Calculated properties

| Compound | Symmetry | Functional | Theoretical band gap by G0W0, before the exciton [eV] |
|---|---|---|---|
| lutetium aluminum fluoride LuAlF6 | R-3 | G₀W₀@r2SCAN, before the exciton | 12.26 |